At the r²SCAN+D3(BJ)-ATM level, a (11-20)-oriented SrRh$_{2}$O$_{6}$ surface (space group P-31m, no. 162) (5.2 Å thick layer) (remark: doubtful: it includes the strain energy of another functional's geometry) shows a surface energy of 1.09 J/m2. According to DD-r²SCANH, a Zn-on-Al substitution ($\mathrm{Zn_{Al}}$) in johachidolite CaAlB$_{3}$O$_{7}$ (site fraction 1/4) has a theoretical widest gap near the Fermi level of 6.087 eV, a theoretical gap between filled and empty levels of 2.531 eV, a net spin moment of the cell of 1 μB and a largest spin moment on one atom of 0.239 μB. At the PBEsol level, Ti$_{6}$GaC (space group R-3, no. 148) shows an elastic constant C33 of 242.3 GPa, an elastic constant C44 of 54.80 GPa, a Poisson's ratio (Hill average) of 0.306, a longitudinal speed of sound in a polycrystal of 6.333 km/s, a transverse speed of sound in a polycrystal of 3.347 km/s and an elastic Debye temperature of 450.7 K. According to HSE06, Nb$_{2}$Mn$_{3}$Al (space group P6$_{3}$/mmc, no. 194) (remark: doubtful) has a formation energy of 0.08 eV/atom.